Calculated properties

Q: What does r²SCAN+SOC give for trigonal RbNaCeBr6 in P-31c, no. 163?
A: The valence-band spin-splitting energy is 0.00 meV, the valence-band spin-splitting strength α_v is 0.00 eV Å, the spin splitting of the conduction band is 0.00 meV and the conduction-band spin-splitting coefficient α is 0.00 eV Å.

Q: What does r²SCAN+SOC give for orthorhombic NaSc2F7 in Cmmm, no. 65?
A: The valence-band spin-splitting energy is 0.00 meV, the valence-band spin-splitting strength α_v is 0.00 eV Å, the spin splitting of the conduction band is 0.00 meV and the conduction-band spin-splitting coefficient α is 0.00 eV Å.

Task: estimate the r²SCAN+SOC result for monoclinic C10H20O2 in P21, no. 4.
Answer: valence-band spin-splitting energy 2 meV and spin splitting of the conduction band 0.00 meV

Task: estimate the r²SCAN+SOC result for BaWS4 in I41/a.
Answer: valence-band spin-splitting energy 0.00 meV, valence-band spin-splitting strength α_v 0.00 eV Å, spin splitting of the conduction band 0.00 meV and conduction-band spin-splitting coefficient α 0.00 eV Å